DFT (LDA) run on W₃TiSe₈ (space group P6̄m2, no. 187) (remark: doubtful: it includes the strain energy of another functional's geometry) finished: formation energy from the elements = -0.7 eV atom⁻¹
DFT-r2SCAN run on KAgGaBO4 (space group I-4) finished: hole conductivity effective mass (directional harmonic mean) = 1.823 m0
DFT-PBEsol run on Ac₂HfN₂S₂ (space group I4/mmm, no. 139), -1.5% uniaxial strain along [001] finished: electron effective mass m* = 0.40 m0
DFT-PBEsol run on Ca₂LuRuO₆ (space group P4/mmm, no. 123) (remark: doubtful) finished: spin polarization around the Fermi energy = 49.78 %
WC run on Sc₂Ru₃Co (space group R3̄m, no. 166), +2% uniaxial strain along [0001], other dimensions held finished: total magnetic moment per atom = 0.1 μB/atom
SevenNet-0 (machine-learned potential) run on magnesium orthogermanate (Mg₂GeO₄) (space group Cmc2₁, no. 36) finished: formation energy from the elements = -2.3 eV atom⁻¹
DFT-PBEsol run on KMnBiCl₆ (space group P312, no. 149) finished: total magnetic moment per atom = 0.6 μB/atom
WC run on L12 Fe3Ga (space group Pm-3m) finished: total magnetic moment per atom = 1.7 μB/atom